Compound & Symmetry & Case & Theory & Remark & Binding energy (positive if they attract) [eV] \\
\hline
nickel monosilicide & Pnma & As on one Si site paired with F displaced from the center of a second, vacant Si site, MnP-type, 96-site supercell, pair separation 3.00 Å, lattice-site separation 2.65 Å, no common host neighbors, F coordinated by 3 Ni & PBEsol on rescaled r2SCAN geometries & not checked against measurements; may include binding to the vacancy beside F; the interaction reaches far, so further shells and periodic images may matter & 0.299 \\